## monoclinic Co6 Fe2 La3 Ru1 (#12)
r2SCAN meta-GGA results
mean separation ⟨d⟩ between ruthenium and its 6 closest neighbors: 2.420 angstrom
mean separation ⟨d⟩ between iron and its 6 closest neighbors: 2.395 angstrom